Simulation summary

r2SCAN+rVV10 gives Ho2CdSb4 (space group P-4m2) a density of 8.08 g cm⁻³, a decomposition energy (negative if stable) of 52 meV/atom and a DOS at E_F of 0.30 per eV per atom. r2SCAN predicts that Ho2Mo2C3 (space group C2/m) has a density of 9.07 g cm⁻³, a decomposition energy (negative if stable) of -58 meV/atom and a DOS at E_F of 0.22 per eV per atom. HSEsol gives Cs16Ag7Nd8VBr48 (space group I4/mmm) a density of 4.57 g cm⁻³ and a decomposition energy (negative if stable) of 55 meV/atom. r2SCAN predicts that Rh5Pt2 (space group I4/mmm) has a density of 15.14 g cm⁻³, a decomposition energy (negative if stable) of 13 meV/atom, an energy of cohesion of 5.50 eV per atom and a DOS at E_F of 1.40 per eV per atom. r2SCAN+rVV10 gives RbMg4As2P (space group P4/mmm) a density of 3.02 g cm⁻³, a decomposition energy (negative if stable) of 26 meV/atom and an energy of cohesion of 3.02 eV per atom. r2SCAN+rVV10 predicts that YMoB4 (space group Pbam) has a density of 5.99 g cm⁻³, a decomposition energy (negative if stable) of -42 meV/atom and an energy of cohesion of 6.61 eV per atom. r2SCAN+rVV10 predicts that BaNd4Se6 (space group Cmcm) has a density of 6.17 g cm⁻³, a decomposition energy (negative if stable) of 17 meV/atom and a DOS at E_F of 0.30 per eV per atom. r2SCAN+rVV10 predicts that FeGe3S8F48 (space group C2/m) has a density of 2.88 g cm⁻³, a decomposition energy (negative if stable) of 36 meV/atom and an energy of cohesion of 3.46 eV per atom. r2SCANh predicts that Pb16Ti15RuO48 (space group I4/mmm) has a density of 8.39 g cm⁻³ and a decomposition energy (negative if stable) of 34 meV/atom. r2SCAN+rVV10 gives Gd2Hg (space group Pnma) a density of 10.21 g cm⁻³, a decomposition energy (negative if stable) of 21 meV/atom, an energy of cohesion of 3.52 eV per atom and a DOS at E_F of 0.58 per eV per atom. r2SCAN+rVV10 predicts that Ba3SiS5 (space group Pnma) has a density of 4.12 g cm⁻³, a decomposition energy (negative if stable) of -18 meV/atom and an energy of cohesion of 5.04 eV per atom. In the lab, it shows a density of 4.04 g/cm³ (X-ray diffraction). r2SCANh predicts that MnSn7O16 (space group Immm) has a density of 6.81 g cm⁻³ and a decomposition energy (negative if stable) of 25 meV/atom. r2SCAN predicts that magnesium metasilicate orthopyroxene has a density of 3.21 g cm⁻³, a decomposition energy (negative if stable) of -6 meV/atom and an energy of cohesion of 6.05 eV per atom. When MgSiO3 (Pbca) is measured, the density is 3.21 g/cm³ (enstatite, orthorhombic). r2SCAN predicts that Ti63Al (space group Fmm2) has a density of 4.57 g cm⁻³, a decomposition energy (negative if stable) of 25 meV/atom, an energy of cohesion of 4.67 eV per atom and a DOS at E_F of 0.83 per eV per atom. r2SCAN predicts that Mg2InSbO6 (space group R3) has a density of 5.65 g cm⁻³, a decomposition energy (negative if stable) of -3 meV/atom and an energy of cohesion of 4.79 eV per atom. In the lab, Mg2InSbO6 (rhombohedral Mg3TeO6 type, R-3) shows a density of 5.43 g/cm³ (X-ray density). r2SCAN gives B2 uranium antimonide a density of 11.25 g cm⁻³, a decomposition energy (negative if stable) of 167 meV/atom, an energy of cohesion of 4.58 eV per atom and a DOS at E_F of 0.25 per eV per atom. Experiment gives USb (Fm-3m) a cohesive energy of 930 kJ/mol (heats of formation). Experiment gives USb (NaCl type, Fm-3m) a density of 9.98 g/cm³.